Computed values

r2SCAN run on Si2AsNO (P21) (remark: doubtful: the cell and its end members may not have kept one structure) finished: energy of mixing from Si2N2O and Si2As2O in the Cmc21 structure = 171.1 meV/atom